First-principles data

With r²SCAN, we obtain for Ar trapped at a vacancy of Al in TiAl (P4/mmm) (remark: not checked against measurements; run without spin, though r2SCAN would give the crystal moments) a log₁₀(N$_{vac}$/N$_{host}$) for a trapped Ar fraction of 0.5 at T = 100 °C of -63.5, a log₁₀(N$_{vac}$/N$_{host}$) for a trapped Ar fraction of 0.5 at T = 400 °C of -35.6 and a log₁₀(N$_{vac}$/N$_{host}$) for a trapped Ar fraction of 0.5 at T = 800 °C of -22.6.